reaction Ir(Me-amd)(CO)2* → Ir(CO)2* + Me-amd* on Ir(111) precovered with 7.4 O per nm², 1.61 nm² cell, Me-amd: N,N'-dimethylacetamidinate
functional: rev-vdW-DF2
remark: this method missed its lab check on clean surfaces' barriers; DFT didn't follow the whole path
intrinsic activation energy of the surface step, from the adsorbed reactant: 0.96 eV
apparent activation barrier, referenced to the gas-phase reactant: -1.31 eV